Simulation summary

## wurtzite-derived Mg2SbN3 (Cmc21, #36), (100) slab, 15.4 Å thick film
PBEsol results
ionisation energy: 4.94 eV

## zirconium gallium nitride (Zr2GaN) (R-3m, #166)
HSE06 results
Debye temperature (elastic): 475.1 K

## intermetallic Sc2CuGa2 (P4/mbm, #127), (100) slab, 9.7 Å thick film
PBEsol results
density of states within about 0.2 eV of the Fermi energy: 0.833 states/eV per atom

## BaAgCrTe3 (P21/m)
r2SCAN results
remark: doubtful: the gap is so narrow that the bands may be inverted
reciprocal of the direction-averaged inverse hole effective mass: 0.382 m₀

## indium aluminum phosphide (In3Al2P5) (C2, #5), (100) slab, 9.0 Å thick film
r2SCAN results
E_surf: 1.57 J m⁻²

## In4GaAl3N8 (Pm), Cd substituting for In (site 2 of 4), 1 in 8
LDA results
remark: doubtful: it includes the strain energy of another functional's geometry
substitution energy: 2.23 eV

## WSeTe (C2/m, #12), sheet, number of layers: 4
r²SCAN+rVV10 results
cleavage energy: 0.35 J m⁻²

## rubidium gold sulfide (RbAuS2) (Cmcm, #63)
r2SCAN results
reciprocal of the direction-averaged inverse hole effective mass: 1.227 m₀

## Sc2C (P-3m1), Ti substituting for Sc, 1 in 18
r²SCAN+SOC results
remark: doubtful: it includes the strain energy of another functional's geometry
substitution energy: 0.09 eV

## Zr3AlCN (P-3m1, #164), neutral vacancy on the Zr sublattice (VZr) (next to 3 C), 36-site supercell
N12 results
density of states within about 0.4 eV of the Fermi energy: 0.445 states/eV per atom

## Ti3WRu2, (110) film, about 9 Å thick
r2SCAN results
density of states within about 0.2 eV of the Fermi energy: 0.948 states/eV per atom

## intermetallic TaNb2Mo3 (P4/mmm, #123), (110) slab, 6.8 Å thick film
LDA results
remark: doubtful: it includes the strain energy of another functional's geometry
E_surf: 3.25 J m⁻²

## intermetallic TaCoNi2 (I-4m2, #119), (100) slab, 3.6 Å thick film
SevenNet-l3i5 (machine-learned potential) results
E_surf: 2.06 J m⁻²

## Cd2Zn4SeTe5 (P1, #1), Zn-site Sb (SbZn) (site 1 of 4), on 1 of 8 sublattice sites
PET-MAD-S 1.6 (machine-learned potential) results
substitution energy: 2.29 eV

## Si4C3Ge (Pmc21)
HSE06 results
mean atomic volume: 12.4 Å3/atom

## chromium silver sulfide (CrAg3S4) (Fmm2, #42)
SevenNet-0 (machine-learned potential) results
mean atomic volume: 22.5 Å3/atom